Crystal	System	Method	Remark	Result
self-trapped holes (a peroxide at charge +2) in amorphous In-Zn oxide (In:Zn = 1:1)	on atoms within a few Å of an O site at the top of the valence band, originally bonded to Zn at 2.00 Å, In at 2.09 Å, Zn at 2.09 Å, In at 2.17 Å	HSE06 (relaxed in HSE06)	a learned potential made the glass; not checked against measurements, and a related check on crystals missed; one site in one model	effective correlation energy U_eff -1.15 eV
interstitial C near the SiO2/4H-SiC interfaces on both polar faces	4.2 Å into the 4H-SiC from interface 1, the Si face, (0001), of 4H-SiC against SiO2, bonded to 1 C + 2 Si at charge +2, bonded to 1 C + 3 Si at charge -2	HISS	one site in one model; a lower state of another sort isn't counted; its depth differs with its charge; the same calculation in HSE06 missed its lab check	effective correlation energy U_eff at charge state 0 1.47 eV; effective correlation energy U_eff at charge state -1 0.57 eV
N on O's site in amorphous InGaZnO4	at an O site originally bonded to Ga at 1.89 Å, Zn at 2.07 Å, In at 2.13 Å, Zn at 2.15 Å	DD-PBE0	a learned potential made the glass; not checked against measurements, and a related check on crystals missed; a single hole may be bound too weakly; one site in one model	effective correlation energy U_eff 0.06 eV
substitutional N on the O site in amorphous In-Ga-O (In:Ga = 3:1)	at an O site originally bonded to Ga at 1.81 Å, Ga at 1.99 Å, In at 2.10 Å	HISS	a learned potential made the glass; not checked against measurements, and a related check on crystals missed; a single hole may be bound too weakly; one site in one model; includes a lasting rearrangement of the glass	effective correlation energy U_eff -0.65 eV
peroxide state of self-trapped holes (charge +2) in amorphous Ga-Zn oxide with cation ratio Ga:Zn = 2:1	on atoms within a few Å of an O site at the top of the valence band, originally bonded to Ga at 1.82 Å, Zn at 1.90 Å, Zn at 1.93 Å	r²SCAN	a learned potential made the glass; not checked against measurements, and a related check on crystals missed; a single hole may be bound too weakly; one site in one model; the holes would rather be in the valence band	effective correlation energy U_eff 0.05 eV
near-interface oxygen vacancy in a-HfO2/a-In2O3	0.5 Å into the amorphous In2O3 from interface 2, at a site bonded to 1 Hf + 2 In	r²SCAN	one site in one model; a nearby site is lower; a lower state of another sort isn't counted; not converged with the cell's size; a lower structure may be missing; the same calculation in HSE06 missed its lab check	effective correlation energy U_eff at charge state +1 -0.83 eV
O interstitial in amorphous In-Ga-O (In:Ga = 1:2)	at a site where it rests at charge 0 as a peroxide ion, with O bonded to Ga at 1.91 Å, Ga at 1.94 Å, and O bonded to Ga at 1.99 Å, Ga at 2.03 Å	HSE06	a learned potential made the glass; not checked against measurements, and a related check on crystals missed; a single hole may be bound too weakly; one site in one model	effective correlation energy U_eff -0.92 eV
interstitial H at the interface between SiO2 and Si0.75Ge0.25(110) strained to the Si lattice	8.5 Å into the Si0.75Ge0.25 from interface 2, bonded to 2 Si at charge +1, bonded to 1 Si at charge -1	HISS	one site in one model; the same calculation in HSE06 missed its lab check	effective correlation energy U_eff at charge state 0 -0.63 eV